Computed values

Within PET-OMAD-S+D3(BJ) (machine-learned potential), C6H21GaN3P (space group Cc) (remark: without LO-TO splitting) is found to have a highest zone-center phonon frequency of 3039 cm⁻¹.
Within MACE-MPA-0 (machine-learned potential), Cs2RuI6 (space group Fm-3m, no. 225) (remark: without LO-TO splitting) is found to have a highest zone-center phonon frequency of 139 cm⁻¹.
BaSrHgPb (space group F-43m, no. 216) was studied in PET-OMAD-S (machine-learned potential) (remark: without LO-TO splitting), where its highest zone-center phonon frequency equals 95 cm⁻¹.
Within r2SCAN+D3(BJ), C2N2Se (space group Cmce) (remark: without LO-TO splitting) is found to have a highest zone-center phonon frequency of 2259 cm⁻¹.